amorphous In-Zn oxide (In:Zn = 1:5), Zn atom (bonded to 4 O; 3.48 Å from the defect) at an O vacancy (charge +2; the missing O was bonded to 1 In and 3 Zn; nearest metals Zn at 2.2 Å, In at 2.3 Å, Zn at 2.3 Å, Zn at 2.5 Å and Zn at 3.3 Å)
functional: r²SCAN
remark: not checked against measurements; a learned potential made the glass; without the cell's charged background, about 0.2 eV higher per unit of positive charge; with the core hole its sign may differ
initial-state contribution to the Zn 1s binding energy shift from the average over Zn atoms in the defect-free film: -0.03 eV
initial-state Zn 1s core-level binding energy shift relative to the same atom in the defect-free structure: 0.16 eV

gallium zinc oxide (amorphous, 1 Ga per 2 Zn), Zn atom (bonded to 4 O; 3.45 Å from the defect) at interstitial H (charge +1; as a hydroxyl; nearest metals Zn at 2.4 Å, Zn at 2.4 Å, Zn at 2.4 Å, Ga at 2.6 Å and Zn at 2.8 Å)
functional: r²SCAN
remark: not checked against measurements; a learned potential made the glass; includes a lasting rearrangement of the glass; without the cell's charged background, about 0.2 eV higher per unit of positive charge; with the core hole its sign may differ
initial-state contribution to the Zn 1s binding energy shift from the average over Zn atoms in the defect-free film: -0.36 eV
initial-state Zn 1s core-level binding energy shift relative to the same atom in the defect-free structure: 0.08 eV

indium zinc oxide (amorphous, 5 In per 1 Zn), Zn atom (bonded to 5 O; to 4 O without the defect; 3.32 Å from the defect) at interstitial H (charge -1; as a hydroxyl; nearest metals In at 2.7 Å, In at 2.7 Å, In at 2.9 Å, In at 3.3 Å and In at 3.3 Å)
functional: r²SCAN
remark: not checked against measurements; a learned potential made the glass; metals trap two of the electrons, and in HSE06 such forms are almost never as stable as charge +1; includes a lasting rearrangement of the glass; without the cell's charged background, about 0.2 eV higher per unit of positive charge; with the core hole its sign may differ
initial-state contribution to the Zn 1s binding energy shift from the average over Zn atoms in the defect-free film: -0.30 eV
initial-state Zn 1s core-level binding energy shift relative to the same atom in the defect-free structure: -0.22 eV

amorphous In-Ga-Zn-O (In:Ga:Zn = 3:1:1), Zn atom (bonded to 4 O; 2.35 Å from the defect) at an O vacancy (charge 0; the missing O was bonded to 2 In and 2 Zn; nearest metals In at 1.6 Å, In at 1.8 Å, Zn at 2.3 Å, Zn at 2.5 Å and Zn at 3.2 Å)
functional: r²SCAN
remark: not checked against measurements; a learned potential made the glass; includes a lasting rearrangement of the glass; with the core hole its sign may differ
initial-state contribution to the Zn 1s binding energy shift from the average over Zn atoms in the defect-free film: 0.24 eV
initial-state Zn 1s core-level binding energy shift relative to the same atom in the defect-free structure: 0.53 eV

gallium zinc oxide (amorphous, 1 Ga per 5 Zn), Zn atom (bonded to 4 O; 3.49 Å from the defect) at interstitial H (charge -1; as H on metal; nearest metals Zn at 1.6 Å, Zn at 1.7 Å, Zn at 3.1 Å, Zn at 3.5 Å and Ga at 3.5 Å)
functional: r²SCAN
remark: not checked against measurements; a learned potential made the glass; usually not the lowest form at this charge; includes a lasting rearrangement of the glass; without the cell's charged background, about 0.2 eV higher per unit of positive charge; with the core hole its sign may differ
initial-state contribution to the Zn 1s binding energy shift from the average over Zn atoms in the defect-free film: -0.35 eV
initial-state Zn 1s core-level binding energy shift relative to the same atom in the defect-free structure: -0.01 eV

amorphous In-Ga-Zn oxide (In:Ga:Zn = 2:1:2), Zn atom (bonded to 4 O; 3.80 Å from the defect) at an O vacancy with one H 2.2 Å away (charge -1; as H on metal; the missing O was bonded to 1 In and 3 Zn; the metals nearest to the vacant site are Zn at 1.5 Å, In at 1.9 Å, Zn at 2.4 Å, Zn at 2.5 Å and Zn at 3.7 Å)
functional: r²SCAN
remark: not checked against measurements; a learned potential made the glass; metals trap two of the electrons, and in HSE06 such forms are almost never as stable as charge +1; without the cell's charged background, about 0.2 eV higher per unit of positive charge; with the core hole its sign may differ
initial-state contribution to the Zn 1s binding energy shift from the average over Zn atoms in the defect-free film: 0.06 eV
initial-state Zn 1s core-level binding energy shift relative to the same atom in the defect-free structure: -0.01 eV

amorphous InGaZnO4 cooled from the melt at 3 K/ps, Zn atom (bonded to 4 O; 2.18 Å from the defect) at an O vacancy (charge 0; the missing O was bonded to 2 In and 2 Zn; nearest metals In at 1.9 Å, In at 1.9 Å, Zn at 2.2 Å, Zn at 2.3 Å and Ga at 3.4 Å)
functional: r²SCAN
remark: not checked against measurements; a learned potential made the glass; with the core hole its sign may differ
initial-state contribution to the Zn 1s binding energy shift from the average over Zn atoms in the defect-free film: 0.54 eV
initial-state Zn 1s core-level binding energy shift relative to the same atom in the defect-free structure: 0.59 eV

amorphous In-Ga-Zn-O (In:Ga:Zn = 2:1:3), Zn atom (bonded to 4 O; 3.65 Å from the defect) at an O vacancy holding one H (charge -1; as H on metal; the missing O was bonded to 2 In and 2 Zn; nearest metals In at 2.2 Å, In at 2.3 Å, Zn at 2.4 Å, Ga at 2.9 Å and Zn at 3.0 Å)
functional: r²SCAN
remark: not checked against measurements; a learned potential made the glass; it may ionize in a larger cell; metals trap two of the electrons, and in HSE06 such forms are almost never as stable as charge +1; without the cell's charged background, about 0.2 eV higher per unit of positive charge; with the core hole its sign may differ
initial-state contribution to the Zn 1s binding energy shift from the average over Zn atoms in the defect-free film: 0.27 eV
initial-state Zn 1s core-level binding energy shift relative to the same atom in the defect-free structure: 0.04 eV

gallium zinc oxide (amorphous, 2 Ga per 1 Zn), Zn atom (bonded to 4 O; 2.05 Å from the defect) at an O vacancy (charge +2; the missing O was bonded to 2 Ga and 1 Zn; nearest metals Ga at 1.9 Å, Ga at 2.0 Å, Zn at 2.0 Å, Zn at 3.2 Å and Ga at 3.3 Å)
functional: r²SCAN
remark: not checked against measurements; a learned potential made the glass; includes a lasting rearrangement of the glass; without the cell's charged background, about 0.2 eV higher per unit of positive charge; with the core hole its sign may differ
initial-state contribution to the Zn 1s binding energy shift from the average over Zn atoms in the defect-free film: -0.09 eV
initial-state Zn 1s core-level binding energy shift relative to the same atom in the defect-free structure: 0.30 eV

gallium zinc oxide (amorphous, 1 Ga per 1 Zn), Zn atom (bonded to 4 O; 3.24 Å from the defect) at an O vacancy holding one H (charge -1; as H on metal; the missing O was bonded to 2 Ga and 2 Zn; nearest metals Ga at 1.7 Å, Zn at 2.1 Å, Ga at 2.3 Å, Zn at 2.4 Å and Zn at 2.8 Å)
functional: r²SCAN
remark: not checked against measurements; a learned potential made the glass; it may ionize in a larger cell; metals trap two of the electrons; without the cell's charged background, about 0.2 eV higher per unit of positive charge; with the core hole its sign may differ
initial-state contribution to the Zn 1s binding energy shift from the average over Zn atoms in the defect-free film: -0.43 eV
initial-state Zn 1s core-level binding energy shift relative to the same atom in the defect-free structure: -0.29 eV

indium zinc oxide (amorphous, 1 In per 3 Zn), Zn atom (bonded to 4 O; 3.13 Å from the defect) at an O vacancy holding one H (charge +1; as H on metal; the missing O was bonded to 2 In and 2 Zn; nearest metals Zn at 1.9 Å, Zn at 2.2 Å, In at 2.4 Å, In at 2.4 Å and Zn at 3.1 Å)
functional: r²SCAN
remark: not checked against measurements; a learned potential made the glass; without the cell's charged background, about 0.2 eV higher per unit of positive charge; with the core hole its sign may differ
initial-state contribution to the Zn 1s binding energy shift from the average over Zn atoms in the defect-free film: 0.47 eV
initial-state Zn 1s core-level binding energy shift relative to the same atom in the defect-free structure: 0.12 eV

amorphous In-Ga-Zn-O (In:Ga:Zn = 1:3:6), Zn atom (bonded to 4 O; 3.79 Å from the defect) at an O vacancy holding one H (charge -1; as H on metal; the missing O was bonded to 2 Ga and 2 Zn; nearest metals Zn at 1.8 Å, Zn at 2.2 Å, Ga at 2.7 Å, Ga at 3.1 Å and Ga at 3.4 Å)
functional: r²SCAN
remark: not checked against measurements; a learned potential made the glass; it may ionize in a larger cell; metals trap two of the electrons, and in HSE06 such forms are almost never as stable as charge +1; without the cell's charged background, about 0.2 eV higher per unit of positive charge; with the core hole its sign may differ
initial-state contribution to the Zn 1s binding energy shift from the average over Zn atoms in the defect-free film: -0.19 eV
initial-state Zn 1s core-level binding energy shift relative to the same atom in the defect-free structure: 0.07 eV

amorphous In-Ga-Zn oxide (In:Ga:Zn = 2:3:1), Zn atom (bonded to 4 O; 3.91 Å from the defect) at an O vacancy (charge 0; the missing O was bonded to 1 In and 2 Ga; nearest metals Ga at 1.7 Å, Ga at 1.8 Å, In at 2.6 Å, In at 3.2 Å and Zn at 3.5 Å)
functional: r²SCAN
remark: not checked against measurements; a learned potential made the glass; with the core hole its sign may differ
initial-state contribution to the Zn 1s binding energy shift from the average over Zn atoms in the defect-free film: 0.20 eV
initial-state Zn 1s core-level binding energy shift relative to the same atom in the defect-free structure: -0.17 eV

amorphous In-Ga-Zn-O (In:Ga:Zn = 2:1:1), Zn atom (bonded to 3 O and 1 H; to 4 O without the defect; 1.64 Å from the defect) at an O vacancy holding one H (charge -1; as H on metal; the missing O was bonded to 1 Ga and 2 Zn; nearest metals Zn at 1.6 Å, Ga at 1.6 Å, Zn at 2.6 Å, Zn at 2.7 Å and Zn at 3.4 Å)
functional: r²SCAN
remark: not checked against measurements; a learned potential made the glass; it may ionize in a larger cell; metals trap two of the electrons, and in HSE06 such forms are almost never as stable as charge +1; without the cell's charged background, about 0.2 eV higher per unit of positive charge; with the core hole its sign may differ
initial-state contribution to the Zn 1s binding energy shift from the average over Zn atoms in the defect-free film: 0.12 eV
initial-state Zn 1s core-level binding energy shift relative to the same atom in the defect-free structure: 0.58 eV

amorphous In-Ga-Zn-O (In:Ga:Zn = 3:2:1), Zn atom (bonded to 4 O; to 5 O without the defect; 3.54 Å from the defect) at interstitial H (charge -1; as H on metal; nearest metals Zn at 1.6 Å, In at 1.9 Å, In at 2.8 Å, Ga at 3.1 Å and In at 3.4 Å)
functional: r²SCAN
remark: not checked against measurements; a learned potential made the glass; usually not the lowest form at this charge; includes a lasting rearrangement of the glass; without the cell's charged background, about 0.2 eV higher per unit of positive charge; with the core hole its sign may differ
initial-state contribution to the Zn 1s binding energy shift from the average over Zn atoms in the defect-free film: -0.50 eV
initial-state Zn 1s core-level binding energy shift relative to the same atom in the defect-free structure: -0.19 eV

amorphous In-Ga-Zn-O (In:Ga:Zn = 5:1:3), Zn atom (neighbours O at 1.87, 1.87 and 1.98 Å; nearest metal In at 3.12 Å; 2.34 Å from the defect) at an O vacancy (charge +2; the missing O was bonded to 1 In and 3 Zn; nearest metals Zn at 2.2 Å, In at 2.2 Å, Zn at 2.3 Å, Zn at 2.3 Å and In at 2.8 Å)
functional: r²SCAN
remark: not checked against measurements; a learned potential made the glass; without the cell's charged background, about 0.2 eV higher per unit of positive charge; with the core hole its sign may differ
initial-state contribution to the Zn 1s binding energy shift from the average over Zn atoms in the defect-free film: 0.71 eV
initial-state Zn 1s core-level binding energy shift relative to the same atom in the defect-free structure: 0.82 eV

amorphous In-Ga-Zn-O (In:Ga:Zn = 4:2:3), Zn atom (bonded to 4 O; 3.45 Å from the defect) at an O vacancy (charge 0; the missing O was bonded to 1 In, 1 Ga and 2 Zn; nearest metals Ga at 1.5 Å, Zn at 1.7 Å, Zn at 2.1 Å, In at 2.4 Å and Zn at 3.4 Å)
functional: r²SCAN
remark: not checked against measurements; a learned potential made the glass; with the core hole its sign may differ
initial-state contribution to the Zn 1s binding energy shift from the average over Zn atoms in the defect-free film: -0.31 eV
initial-state Zn 1s core-level binding energy shift relative to the same atom in the defect-free structure: -0.06 eV

amorphous In-Zn oxide (In:Zn = 1:2), Zn atom (bonded to 5 O; to 4 O without the defect; 2.56 Å from the defect) at an O vacancy holding one H (charge +1; as H on metal; the missing O was bonded to 2 In and 2 Zn; nearest metals Zn at 1.9 Å, In at 2.3 Å, Zn at 2.6 Å, In at 2.7 Å and Zn at 3.1 Å)
functional: r²SCAN
remark: not checked against measurements; a learned potential made the glass; without the cell's charged background, about 0.2 eV higher per unit of positive charge; with the core hole its sign may differ
initial-state contribution to the Zn 1s binding energy shift from the average over Zn atoms in the defect-free film: 0.06 eV
initial-state Zn 1s core-level binding energy shift relative to the same atom in the defect-free structure: 0.29 eV

amorphous In-Ga-Zn-O (In:Ga:Zn = 3:1:2), Zn atom (bonded to 4 O; to 5 O without the defect; 2.60 Å from the defect) at an O vacancy holding two H (charge 0; as two H on metals; the missing O was bonded to 4 In; nearest metals In at 2.1 Å, In at 2.2 Å, In at 2.5 Å, In at 2.5 Å and Ga at 3.6 Å)
functional: r²SCAN
remark: not checked against measurements; a learned potential made the glass; with the core hole its sign may differ
initial-state contribution to the Zn 1s binding energy shift from the average over Zn atoms in the defect-free film: 0.33 eV
initial-state Zn 1s core-level binding energy shift relative to the same atom in the defect-free structure: 0.49 eV

amorphous In-Ga-Zn-O (In:Ga:Zn = 1:1:4), Zn atom (bonded to 4 O; 3.61 Å from the defect) at an O vacancy with one H 2.1 Å away (charge -1; as H on metal; the missing O was bonded to 1 Ga and 2 Zn; the metals nearest to the vacant site are Ga at 1.5 Å, Zn at 1.6 Å, Zn at 1.9 Å, Ga at 3.3 Å and Zn at 3.4 Å)
functional: r²SCAN
remark: not checked against measurements; a learned potential made the glass; it may ionize in a larger cell; metals trap two of the electrons, and in HSE06 such forms are almost never as stable as charge +1; without the cell's charged background, about 0.2 eV higher per unit of positive charge; with the core hole its sign may differ
initial-state contribution to the Zn 1s binding energy shift from the average over Zn atoms in the defect-free film: -0.31 eV
initial-state Zn 1s core-level binding energy shift relative to the same atom in the defect-free structure: -0.04 eV

amorphous In-Ga-Zn-O (In:Ga:Zn = 1:1:2), Zn atom (neighbours O at 1.92, 2.12 and 2.13 Å; H at 1.72 Å; nearest metal Zn at 2.97 Å; 1.72 Å from the defect) at an O vacancy with one H 4.3 Å away (charge -1; as H on metal; the missing O was bonded to 2 In and 2 Zn; the metals nearest to the vacant site are In at 1.7 Å, Zn at 1.9 Å, Zn at 2.0 Å, Zn at 2.6 Å and Zn at 3.3 Å)
functional: r²SCAN
remark: not checked against measurements; a learned potential made the glass; it may ionize in a larger cell; metals trap two of the electrons, and in HSE06 such forms are almost never as stable as charge +1; includes a lasting rearrangement of the glass; without the cell's charged background, about 0.2 eV higher per unit of positive charge; with the core hole its sign may differ
initial-state contribution to the Zn 1s binding energy shift from the average over Zn atoms in the defect-free film: 0.22 eV
initial-state Zn 1s core-level binding energy shift relative to the same atom in the defect-free structure: 0.18 eV

indium zinc oxide (amorphous, 1 In per 1 Zn), Zn atom (bonded to 4 O; 3.53 Å from the defect) at interstitial H (charge -1; as H on metal; nearest metals In at 1.9 Å, In at 2.0 Å, In at 2.6 Å, In at 3.2 Å and In at 3.5 Å)
functional: r²SCAN
remark: not checked against measurements; a learned potential made the glass; usually not the lowest form at this charge; without the cell's charged background, about 0.2 eV higher per unit of positive charge; with the core hole its sign may differ
initial-state contribution to the Zn 1s binding energy shift from the average over Zn atoms in the defect-free film: 0.07 eV
initial-state Zn 1s core-level binding energy shift relative to the same atom in the defect-free structure: 0.02 eV

amorphous In-Ga-Zn oxide (In:Ga:Zn = 5:1:6), Zn atom (neighbours O at 1.94, 2.00 and 2.01 Å; H at 1.66 Å; nearest metal Zn at 2.95 Å; 1.66 Å from the defect) at interstitial H (charge -1; as H on metal; nearest metals Zn at 1.7 Å, Zn at 1.8 Å, Zn at 2.9 Å, Zn at 2.9 Å and In at 3.1 Å)
functional: r²SCAN
remark: not checked against measurements; a learned potential made the glass; usually not the lowest form at this charge; without the cell's charged background, about 0.2 eV higher per unit of positive charge; with the core hole its sign may differ
initial-state contribution to the Zn 1s binding energy shift from the average over Zn atoms in the defect-free film: 0.31 eV
initial-state Zn 1s core-level binding energy shift relative to the same atom in the defect-free structure: 0.22 eV

amorphous In-Ga-Zn-O (In:Ga:Zn = 1:2:1), Zn atom (with a share of the trapped electrons; neighbours O at 2.00, 2.06 and 2.16 Å; nearest metal Zn at 2.53 Å; 6.23 Å from the defect) at interstitial H (charge -1; as a hydroxyl; nearest metals Ga at 2.5 Å, In at 2.7 Å, In at 3.0 Å, Ga at 3.1 Å and Zn at 3.1 Å)
functional: r²SCAN
remark: not checked against measurements; a learned potential made the glass; it may ionize in a larger cell; metals trap two of the electrons, and in HSE06 such forms are almost never as stable as charge +1; without the cell's charged background, about 0.2 eV higher per unit of positive charge; with the core hole its sign may differ
initial-state contribution to the Zn 1s binding energy shift from the average over Zn atoms in the defect-free film: 0.23 eV
initial-state Zn 1s core-level binding energy shift relative to the same atom in the defect-free structure: 0.01 eV